First-principles data

formula; case; method; remark; ΔG at 25 °C from the lower to the upper of the two points defining the ωB97M-V barrier [kJ/mol]
cleavage by aqueous HF of the Sn–N bond in a SnF₃-NHSn(OH)₃ cluster modeling the oxidized surface of tin nitride; 3 added explicit waters, c(etchant) = 1 mol/L, via initial addition of the new group to the metal; B3LYP-D4/C-PCM; "this method missed its lab check; rough, as its top isn't a saddle; the metal has fewer neighbors than in many solids, so may react far more easily than its film; the metal may hold too few waters; ωB97M-V's barriers on metals are below measured ones; forms with a further bridge, which can be much lower, were left out"; 100.9
aqueous cleavage of the Ti-N bond of Ti(OOH)(OH)2-NHTi(OH)3 (a cluster model of titanium nitride in peroxide) by water; hydrolytic cleavage in neat water with 3 additional explicit waters; B3LYP-D4/C-PCM; "this method missed its lab check; the metal has fewer neighbors than in many solids, so may react far more easily than its film; the metal may hold too few waters; ωB97M-V's barriers on metals are below measured ones; forms with a further bridge, which can be much lower, were left out"; 6.5
Ge–Si bond scission in GeH(SiH₃)(OH)-SiH₃, a molecular model of SiGe, via acidic hydrolysis with H₃O⁺ in water; extra explicit H2O: 3, etchant: 1 mol/L, pathway: direct, no adduct; B3LYP-D4/C-PCM; "this method missed its lab check; a structure keeps a stray imaginary mode; probably too high, as the hydronium must stay beside the bond; ωB97M-V's barriers for Ge and SiGe are far above those from measured etch rates"; 187.3
reaction SiH(OH)(SiH₂)₅ + HF₂⁻ in water that cleaves the ring Si-Si bond SiH(OH)-SiH₂ (cluster model of amorphous silicon); microsolvated by 3 extra waters, 1 mol/L etchant, associative route; B3LYP-D4/C-PCM; this method missed its lab check; 78.6